## CuPt2W [P4/mmm]
EAM (force field) results
bulk modulus: 188 GPa

## Ag3Pd2 [C2/m]
MACE-MPA-0 (machine-learned potential) results
lowest optical phonon at the zone centre (negative if imaginary): 102.3 cm⁻¹

## Zn3MgSTe3 [R3m]
r2SCAN results
volume: 27.2 Å³ per atom

## Al3Ti3Si2C4 [P-3m1]
PBEsol results
theoretical band gap: 0.00 eV

## Sn2Si4GeC [Cmm2]
PET-MAD-S 1.6 (machine-learned potential) results
longitudinal speed of sound in a polycrystal: 5.786 km/s
transverse speed of sound in a polycrystal: 3.222 km/s
elastic Debye temperature: 389.6 K

## InCu2Rh [P4/mmm]
SCAN results
volume: 14.0 Å³ per atom

## AlB2-type ZrB2 [P6/mmm]
r2SCAN results
resistivity times mean free path, ρλ (along c): 24.41 10⁻¹⁶ Ω m²

## Ni2CoRu2 [C2/m]
HSEsol results
remark: doubtful: the cell isn't fully relaxed
theoretical band gap: 0.00 eV

## Cu2Ni3Ge [Cmmm]
PBEsol results
density of states within about 0.2 eV of the Fermi level: 0.412 states/eV per atom
shear modulus (Hill average): 76.21 GPa
Young's modulus (Hill average): 202.6 GPa
Poisson's ratio (Hill average): 0.329
longitudinal speed of sound in a polycrystal: 5.654 km/s
transverse speed of sound in a polycrystal: 2.853 km/s

## Ir5LiAl4 [P4/mmm]
PET-MAD-S 1.6 (machine-learned potential) results
shear modulus (Hill average): 119.6 GPa
Young's modulus (Hill average): 298.5 GPa
elastic constant C11: 350.8 GPa
elastic constant C12: 121.4 GPa
elastic constant C13: 115.8 GPa
elastic constant C33: 368.2 GPa

## Ga2CoRh3 [P-3m1]
optB88-vdW+SOC results
density of states within about 0.2 eV of the Fermi level: 0.927 states/eV per atom
largest spin moment on one atom: 1.775 μB
largest orbital moment on one atom, in size: 0.175 μB

## Na3SH [Pm-3m]
PET-OMat-S (machine-learned potential) results
lowest optical phonon at the zone centre (negative if imaginary): 84.19 cm⁻¹

## Ge7C [Amm2], -0.8% biaxial strain in the (001) plane
PBEsol results
lowest optical phonon at the zone centre (negative if imaginary): 49.11 cm⁻¹

## InHgF5 [Cmcm]
MGGAC results
remark: doubtful
hole mass (harmonic mean over directions): 3.138 m_e

## TaZn5 [P-62m]
WC results
density of states within about 0.2 eV of the Fermi level: 0.524 states/eV per atom

## magnesium hydride [Fm-3m]
r2SCAN results
density: 1.671 g/cm³
mean distance to the nearest neighbour: 2.040 Å
lattice constant a: 4.712 Å
shortest distance from Mg to another atom: 2.040 Å
measured: MgH2 (tetragonal, P42/mnm): density 1.45 g/cm³ (298 K)

## Cd2SnSiAs4 [I-4]
r2SCAN+D3(BJ) results
remark: doubtful: it includes the strain energy of another functional's geometry
energy of mixing from CdSiAs2 and CdSnAs2 in the I-42d structure: 2.858 meV/atom

## stannite Cu2CdSnS4 [I-42m], +3.6% uniaxial strain along [100], other dimensions held
r2SCAN results
mean distance to the nearest neighbour: 2.387 Å
shortest distance from Cd to its first shell of neighbours: 2.577 Å
longest distance from Cd to its first shell of neighbours: 2.577 Å

## Ag2ZnGeS2Te2 [Fmm2]
BEEF-vdW results
formation energy: -0.24 eV per atom

## AgAl3 [P21/m]
r2SCAN results
lattice constant a: 5.625 Å
lattice constant b: 2.901 Å
lattice constant c: 8.402 Å
density: 4.823 g/cm³
mean distance to the nearest neighbour: 2.781 Å
β of the conventional cell: 108.5 °

## Ga2In2Cd4SrBa [Amm2]
MS-B86bl results
volume: 26.5 Å³ per atom

## V4W [R-3m]
r2SCAN results
volume: 13.8 Å³ per atom

## stannite Cu2HgGeS4 [I-42m], -1.5% uniaxial strain along [110]
PBE0 results
theoretical smallest direct gap: 1.913 eV
energy relative to the unstrained cell: 1.286 meV/atom
uniaxial stress, positive in tension: -1.358 GPa
measured: unstrained Cu2HgGeS4 (high-temperature orthorhombic, Pmn21): band gap 1.6 eV

## ZnAg5Sr [I-4m2]
PBEsol results
remark: without LO-TO splitting
highest zone-center phonon: 185 cm⁻¹

## WSnBaO6 [P312]
MS1 results
volume: 16.0 Å³ per atom

## Mg5CaSe6 [C2/m], +0.5% biaxial strain in the (100) plane
PBEsol results
energy relative to the unstrained cell: 0.410 meV/atom
mean in-plane stress, positive in tension: 0.618 GPa

## Mo4NbV [P-3m1]
r2SCAN results
remark: without LO-TO splitting
highest zone-center phonon: 289 cm⁻¹

## Ba2C3 [Pnnm]
DD-RSH-CAM+SOC results
theoretical smallest direct gap: 1.858 eV

## Y3AsS2 [P-3m1]
rev-vdW-DF2 results
theoretical band gap: 0.00 eV

## CuCNTe [R3m]
PET-OMat-S+D3(BJ) (machine-learned potential) results
bulk modulus: 43 GPa

## V3ZrC4 [Pmm2], on the lattice of TiV3C4
PET-OMat-S (machine-learned potential) results
remark: without LO-TO splitting
highest zone-center phonon: 724 cm⁻¹

## Zr2SSeTe2 [Imm2]
PBEsol results
remark: without LO-TO splitting
highest zone-center phonon: 271 cm⁻¹